Computed values

When Ni8GaB2 (C2/m) is calculated with r²SCAN, the colour CIELAB (L*) is 81, the colour CIELAB (a*) is 0.00, the colour CIELAB (b*) is 6 and the colour CIELAB (C*) is 6.
We ran r²SCAN on Ge₂Mn₃Sc (P6₃/mmc) and found that its colour CIELAB (L*) is 74, its colour CIELAB (a*) is -1, its colour CIELAB (b*) is 5 and its colour CIELAB (C*) is 5.
When Au₅Sc (P6̄2m) is calculated with r²SCAN, the colour CIELAB (L*) is 73, the colour CIELAB (a*) is 3, the colour CIELAB (b*) is 1 and the colour CIELAB (C*) is 3.
When TaAgAl2 (P4/mmm) is calculated with r²SCAN, the colour CIELAB (L*) is 76, the colour CIELAB (a*) is 1, the colour CIELAB (b*) is 0.00 and the colour CIELAB (C*) is 1.
When CuNbRh₂ (P4/mmm) is calculated with r²SCAN, the colour CIELAB (L*) is 84, the colour CIELAB (a*) is -2, the colour CIELAB (b*) is -2 and the colour CIELAB (C*) is 2.
When LaCuZn (C2/m) is calculated with r²SCAN, the colour CIELAB (L*) is 82, the colour CIELAB (a*) is -2, the colour CIELAB (b*) is 6 and the colour CIELAB (C*) is 6.
When In₄PtRh₃ (I4/mmm) is calculated with r²SCAN, the colour CIELAB (L*) is 73, the colour CIELAB (a*) is 1, the colour CIELAB (b*) is 7 and the colour CIELAB (C*) is 7.
When PtTiZn (P3̄m1) is calculated with r²SCAN, the colour CIELAB (L*) is 80, the colour CIELAB (a*) is -2, the colour CIELAB (b*) is 5 and the colour CIELAB (C*) is 5.
When Bi₂F₁₁Zn (Ibam) is calculated with r²SCAN, the colour CIELAB (L*) is 32, the colour CIELAB (a*) is -6, the colour CIELAB (b*) is -8 and the colour CIELAB (C*) is 10.
When AgAu₅Cu₆ (Cmmm) is calculated with r²SCAN, the colour CIELAB (L*) is 85, the colour CIELAB (a*) is 2, the colour CIELAB (b*) is 11 and the colour CIELAB (C*) is 11.
We ran r²SCAN on HfNiRhIn (F-43m) and found that its colour CIELAB (L*) is 70, its colour CIELAB (a*) is 1, its colour CIELAB (b*) is -6 and its colour CIELAB (C*) is 6.
We ran r²SCAN on LaZn₄ (I4/mmm) and found that its colour CIELAB (L*) is 81, its colour CIELAB (a*) is 2, its colour CIELAB (b*) is 0.00 and its colour CIELAB (C*) is 2.
When AgAu₂Zn₂ (P4/mbm) is calculated with r²SCAN, the colour CIELAB (L*) is 88, the colour CIELAB (a*) is 0.00, the colour CIELAB (b*) is 1 and the colour CIELAB (C*) is 1.
We ran r²SCAN on AlCa₂Mg (Fm3̄m) and found that its colour CIELAB (L*) is 83, its colour CIELAB (a*) is -2, its colour CIELAB (b*) is -3 and its colour CIELAB (C*) is 4.
We ran r²SCAN on Al₃RhTa₂ (P6₃/mmc) and found that its colour CIELAB (L*) is 75, its colour CIELAB (a*) is 2, its colour CIELAB (b*) is -1 and its colour CIELAB (C*) is 2.
We ran r²SCAN on ScPd2Zn (Fm-3m) and found that its colour CIELAB (L*) is 69, its colour CIELAB (a*) is 1, its colour CIELAB (b*) is 6 and its colour CIELAB (C*) is 6.
When Au₂BaGe₂Y (P3̄m1) is calculated with r²SCAN, the colour CIELAB (L*) is 76, the colour CIELAB (a*) is 1, the colour CIELAB (b*) is 11 and the colour CIELAB (C*) is 11.
We ran r²SCAN on skutterudite LaRu₄Sb₁₂ and found that its colour CIELAB (L*) is 77, its colour CIELAB (a*) is 1, its colour CIELAB (b*) is -3 and its colour CIELAB (C*) is 3.
We ran r²SCAN+rVV10 on Ca₃Cu₂Ge₂P₄ (P3̄m1) and found that its colour CIELAB (L*) is 72, its colour CIELAB (a*) is -2, its colour CIELAB (b*) is -2 and its colour CIELAB (C*) is 2.
We ran r²SCAN on Rh₃Zr₅ (P6₃/mcm) and found that its colour CIELAB (L*) is 80, its colour CIELAB (a*) is 2, its colour CIELAB (b*) is 5 and its colour CIELAB (C*) is 5.
When Ga₆InZn₆ (Immm) is calculated with r²SCAN, the colour CIELAB (L*) is 95, the colour CIELAB (a*) is 0.00, the colour CIELAB (b*) is 0.00 and the colour CIELAB (C*) is 0.00.
When NiS₆Ta₂ (C2/m) is calculated with r²SCAN+rVV10, the colour CIELAB (L*) is 64, the colour CIELAB (a*) is 0.00, the colour CIELAB (b*) is -1 and the colour CIELAB (C*) is 1.
When LaS₄ScY₂ (P2/m) is calculated with r²SCAN, the colour CIELAB (L*) is 79, the colour CIELAB (a*) is 8, the colour CIELAB (b*) is 34 and the colour CIELAB (C*) is 35.
When PdRhZr₂ (Pmc2₁) is calculated with r²SCAN, the colour CIELAB (L*) is 77, the colour CIELAB (a*) is 0.00, the colour CIELAB (b*) is 3 and the colour CIELAB (C*) is 3.
We ran r²SCAN on AlBaIn₄Mg₂ (R3̄m) and found that its colour CIELAB (L*) is 90, its colour CIELAB (a*) is -1, its colour CIELAB (b*) is 3 and its colour CIELAB (C*) is 3.
When AuScZn (P6̄2m) is calculated with r²SCAN, the colour CIELAB (L*) is 82, the colour CIELAB (a*) is 1, the colour CIELAB (b*) is 8 and the colour CIELAB (C*) is 8.
When CaSi2 (P63mc) is calculated with r²SCAN, the colour CIELAB (L*) is 71, the colour CIELAB (a*) is 1, the colour CIELAB (b*) is -7 and the colour CIELAB (C*) is 7.
When Ag₂Ca₄Pd₃ (C2/m) is calculated with r²SCAN, the colour CIELAB (L*) is 80, the colour CIELAB (a*) is 0.00, the colour CIELAB (b*) is 13 and the colour CIELAB (C*) is 13.
We ran r²SCAN+rVV10 on BrIr₂La₄ (R3̄m) and found that its colour CIELAB (L*) is 62, its colour CIELAB (a*) is 9, its colour CIELAB (b*) is 0.00 and its colour CIELAB (C*) is 9.
When CaCuMg₂ (P4/nmm) is calculated with r²SCAN, the colour CIELAB (L*) is 92, the colour CIELAB (a*) is -2, the colour CIELAB (b*) is 3 and the colour CIELAB (C*) is 4.
When GeNiPd (P6̄2m) is calculated with r²SCAN, the colour CIELAB (L*) is 78, the colour CIELAB (a*) is 1, the colour CIELAB (b*) is 2 and the colour CIELAB (C*) is 3.
We ran r²SCAN on Sm3TlC (Pm-3m) and found that its colour CIELAB (L*) is 74, its colour CIELAB (a*) is 3, its colour CIELAB (b*) is -4 and its colour CIELAB (C*) is 5.